Computed values

At the DFT (PBEsol) level, tetragonal Ag<sub>2</sub>AlGaTe<sub>4</sub> in I-4 shows a hole mass (harmonic mean over directions) of 0.159 m_e, a shear modulus (Hill average) of 17.83 GPa, a Young's modulus (Hill average) of 47.76 GPa, a highest zone-centre vibration of the computed cell of 297.8 cm⁻¹, an energy of mixing from AgGaTe2 and AgAlTe2 in the I-42d structure of 0.956 meV/atom and a Poisson's ratio (Hill average) of 0.340.